When the elementary step AlH(CH3)Cl* → AlH(CH3)* + Cl* at the Al/Ni-terminated (110) surface of NiAl is calculated with optB88-vdW//rev-vdW-DF2 (remark: the same calculation in rev-vdW-DF2 missed its lab check), the activation barrier relative to the adsorbed reactant is 0.62 eV and the transition-state energy referenced to the vapor-phase reactant is -1.25 eV.
We ran HSE06 on r2SCAN geometries on a Zn atom (neighbours O at 1.91, 1.92 and 2.02 Å; H at 1.87 Å; nearest metal Ga at 2.96 Å; 1.87 Å from the defect) at interstitial H (charge -1; as H on metal; nearest metals Zn at 1.9 Å, In at 1.9 Å, Ga at 2.6 Å, In at 2.8 Å and Zn at 2.8 Å) in amorphous mixed oxide of indium, gallium and zinc in the atomic proportions 1:3:2 (remark: such values missed their lab check; a learned potential made the glass; usually not the lowest form at this charge; includes a lasting rearrangement of the glass) and found that its nuclear quadrupole coupling constant C_Q of ⁶⁷Zn is -34.2 MHz and its electric-field-gradient (EFG) asymmetry η is 0.79.
We ran ωB97X-D3(BJ) on gaseous SnF(dmamp) (name: (1-dimethylamino-2-methyl-2-propoxo)fluorotin) and found that its net Hirshfeld charge on the Sn atom is 0.39 e, its net Hirshfeld charge on the F atom is -0.35 e and its Hirshfeld charge on the 1-dimethylamino-2-methyl-2-propoxo ligand is -0.04 e.
When the reaction SiHCl3(g) → SiHCl2* + Cl* (dissociative adsorption) at the two atoms of one dimer (bare Ge and bare Ge) on otherwise Cl-covered Ge(001)-2×1 (2.56 nm² cell) is calculated with transition-state theory on RPBE//r2SCAN+rVV10 (remark: r2SCAN+rVV10 missed its lab check on barriers), the lg(r/s⁻¹) per free surface site, gas → TS, 1 Torr, 300 °C is -8.9, the lg(r/s⁻¹) per free surface site, gas → TS, 1 Torr, 400 °C is -7.5 and the lg(r/s⁻¹) per free surface site, gas → TS, 1 Torr, 500 °C is -6.4.
When a free pair of neutral magnesium and krypton atoms (lowest electronic state found) is calculated with scalar-relativistic r2SCAN, the energy separation of the two lowest-lying electronic configurations found at an internuclear distance of 0.6 Å is 0.20 eV, the energy separation of the two lowest-lying electronic configurations found at an internuclear distance of 0.7 Å is 0.15 eV, the energy separation of the two lowest-lying electronic configurations found at an internuclear distance of 0.8 Å is 0.37 eV, the energy separation of the two lowest-lying electronic configurations found at an internuclear distance of 0.9 Å is 0.61 eV and the energy separation of the two lowest-lying electronic configurations found at an internuclear distance of 1 Å is 0.87 eV.
We ran DFT (r2SCAN) on MoSi2 (moly disilicide) (I4/mmm, No. 139) (C11b structure, in shear on (001) along [110], other stresses relaxed) and found that its deformation energy (21% strain in shear) is 349.4 meV atom⁻¹, its deformation energy (24.5% strain in shear) is 455.1 meV atom⁻¹, its deformation energy (26.2% strain in shear) is 508.3 meV atom⁻¹ and its deformation energy (28% strain in shear) is 566.1 meV atom⁻¹.
We ran r2SCAN on r2SCAN+rVV10 geometries on intact adsorbed Si(nPr)Cl3 on hydroxylated monoclinic HfO2(-111), with 2.3 terminal OH and 2.3 bridging OH per nm² (coverage 0.76 per nm²) (remark: at best metastable, as a reacted form is lower) and found that its adsorbate-induced vacuum level shift relative to the adsorbate-free surface is 0.02 eV.
When (dimethylamino)trimethylsilane adsorbed on Si(100)-(2×1), with one Cl on each dimer atom (1.18 nm² cell) is calculated with optB88-vdW//r2SCAN+rVV10 (remark: not checked against measurements), the molecular adsorption energy, E(surface + molecule) − E(surface) − E(molecule) is -0.63 eV.
We ran rev-vdW-DF2//r2SCAN+rVV10 on the reaction HfCp2Cl2 → Hf(C5H5)Cl2* + C5H5* (HfCp2Cl2 = dichlorobis(cyclopentadienyl)hafnium) on clean TiN(100) (1.16 nm² cell) (remark: r2SCAN+rVV10 missed its lab check on barriers; the path was followed in a higher electronic state) and found that its activation barrier relative to the adsorbed state is 1.11 eV and its apparent activation energy relative to the separated reactants is 0.08 eV.
We ran ωB97X-D3(BJ) on gaseous ReO3Cl⁺ (doublet, cation of: chlorotrioxorhenium) and found that its length of the shortest bond between central Re and ligand O is 1.659 Å, its longest Re–O distance from the central atom to a ligand is 1.832 Å, its internuclear separation R(Re–Cl) is 2.164 Å, its min ∠Cl-Re-O is 110 degrees, its maximum Cl-Re-O angle is 113 degrees and its narrowest O–Re–O angle is 107 degrees.
When Si adatom on Al-terminated RuAl(100) is calculated with r2SCAN+rVV10//rev-vdW-DF2 (remark: the same calculation in rev-vdW-DF2 missed its lab check), the formation energy w.r.t. SiH4(g) + H2(g) is 0.21 eV.
When the reaction Si-F + HF → Si-F + HF of one molecule with one Si-F bond in FSG (SiOF) with 7 at.% F (modeled as Si36F8O68) (at one 1.59 Å bond picked as typical, with the attacked Si bonded to 1 F and 3 O, and the leaving F to 1 Si) is calculated with PBE0-D3(BJ) on r2SCAN+rVV10 geometries (remark: barely checked against measurements; the glass is a bond-switching model; probably about 0.2 eV too low, to judge by coupled cluster on molecules), the energy of the activated complex relative to the free gas and the bare glass is 1.31 eV and the activation barrier ΔE‡ referenced to the molecule's most stable precursor state at the bond is 1.72 eV.
We ran B2GP-PLYP-D3(BJ)//ωB97X-D3(BJ) on the gas-phase ion-pair formation e⁻ + W(CO)3(PH3) → W(CO)3⁻ + PH3⁺ + e⁻ (remark: not checked against measurements) and found that its 0 K thermochemical threshold energy is 9.56 eV.
We ran ωB97M-V//r2SCAN+rVV10 on the etch step *Ti + *OH + HF(g) → *Ti-F + H2O(g) (HF turning OH into H2O; once the site has reacted with 1 HF) on adsorbate-free anatase TiO2(101) (1.16 nm² cell) (remark: not checked against measurements; a better way to the gas may need less) and found that its desorption energy of the product molecule is 0.82 eV.
We ran harmonic transition-state theory on RPBE//rev-vdW-DF2 on the reaction Mo(C6H6)2* → Mo(cyclo[CCHCHCHCHCH])(C6H6)* + H* on Mo(110) precovered with 11.4 O per nm² (1.75 nm² cell) (remark: the layer rearranges into a higher form than its reference, and a lower one may exist; the layer has a lower arrangement that the search missed; the barrier may be too high, as the path starts above the reactants' lowest state) and found that its log10 of the reverse reaction rate per site in s⁻¹ at unit coverages and 300 °C is 1.5.
When polar orthorhombic (Pca21) ZrO2 with Ca on 3.12% of the cation sites and compensating vacancies on 1.56% of the O sites ((111) film at -2% biaxial strain, one quasi-random Zr31CaO63 cell) is calculated with r2SCAN+rVV10, the average transverse effective charge Z*T of Ca is 2.58 e, the average transverse effective charge Z*T of Zr is 5.35 e and the average transverse effective charge Z*T of O is -2.67 e.
When the reaction Hf-N-H* + BCl3 → Hf-N-BCl2* + HCl (next cycle's ligand exchange; following N-H* + HfCl4 → N-HfCl3* + HCl and then N-HfCl3* + NH3 → N-HfCl2(NH2)* + HCl and then N-HfCl2(NH2)* + NH3 → N-HfCl(NH2)2* + HCl and then N-HfCl(NH2)2* + NH3 → N-Hf(NH2)3* + HCl; the grafted Hf is bonded to one N and two NH2 of the surface) on β-Si3N4(0001) with 6.0 NH2 and 6.0 NH per nm² (1.50 nm² cell) is calculated with transition-state theory on HSE06-D3(BJ)//r2SCAN+rVV10 (remark: r2SCAN+rVV10 missed its lab check on barriers; the products lie above the transition state), the log10 of the rate constant in s⁻¹ from an intermediate at 100 °C is 3.3, the log10 of the rate constant in s⁻¹ from an intermediate at 200 °C is 5.6, the log10 of the rate constant in s⁻¹ from an intermediate at 300 °C is 7.1 and the log10 of the rate constant in s⁻¹ from an intermediate at 400 °C is 8.1.
We ran DFT (r2SCAN) on a Zn atom (bonded to 4 O; 3.79 Å from the defect) at an O vacancy holding one H (charge +1; as H on metal; the missing O was bonded to 1 In and 4 Zn; nearest metals Zn at 1.8 Å, Zn at 2.2 Å, In at 2.2 Å, Zn at 2.6 Å and Zn at 2.7 Å) in amorphous In-Zn oxide (In:Zn = 1:5) (remark: not checked against measurements; a learned potential made the glass; without the cell's charged background, about 0.2 eV higher per unit of positive charge; with the core hole its sign may differ) and found that its initial-state ΔBE(Zn 1s) vs. the Zn mean in the defect-free film is 0.21 eV and its Zn 1s binding energy shift in the initial-state approximation, relative to the same atom without the defect is -0.16 eV.
We ran ωB97M-V//ωB97X-D3(BJ) on the gas-phase dissociative ionization e⁻ + GaBr3(NCMe) → GaBr3 + MeCN⁺ + 2 e⁻ (NCMe: acetonitrile) (remark: not checked against measurements) and found that its 0 K thermochemical threshold energy is 12.69 eV.
When Ga-doped tetragonal (P42/nmc) ZrO2 with Ga on 6.25% of cation sites and compensating vacancies on 1.56% of O sites (clamped to the polar phase's (111) plane at +3% biaxial strain, in its own lowest orientation, one quasi-random Zr30Ga2O63 cell) is calculated with r2SCAN+rVV10 (remark: not checked against measurements; the tetragonal cell is distorted, and is tetragonal only on average), the one third of the trace of the optical dielectric tensor is 4.94.
We ran r2SCAN-D4//ωB97X-D3(BJ) on the gas-phase ion-pair formation e⁻ + AlMe3 → AlMe2⁺ + CH3⁻ + e⁻ (remark: not checked against measurements) and found that its 0 K thermochemical threshold energy is 9.64 eV.
When AlN (aluminium nitride) (P6_3mc, No. 186) (wurtzite structure, under a constant hydrostatic pressure of 4 GPa, in tension along [2-1-10], other stresses relaxed, stress and strain counted from the hydrostatic state) is calculated with DFT (r2SCAN), the strain enthalpy at 1% tensile strain is 1.1 meV atom⁻¹, the strain enthalpy at 2.5% tensile strain is 6.7 meV atom⁻¹, the strain enthalpy at 5% tensile strain is 25.4 meV atom⁻¹, the strain enthalpy at 7.5% tensile strain is 54.4 meV atom⁻¹, the strain enthalpy at 10% tensile strain is 91.7 meV atom⁻¹ and the strain enthalpy at 12.5% tensile strain is 135.6 meV atom⁻¹.
When the gas-phase dissociation Cu(hfac) → Cu + hfac (hfac: hexafluoroacetylacetonato) is calculated with PBE0-D3(BJ)//ωB97X-D3(BJ) (remark: not checked against measurements), the energy required to break the bond at T = 0 K is 3.61 eV.
When the gas-phase ion-pair formation e⁻ + MoCpF → MoF⁺ + Cp⁻ + e⁻ is calculated with ωB97M-V//ωB97X-D3(BJ) (remark: not checked against measurements), the 0 K thermochemical threshold energy is 10.10 eV.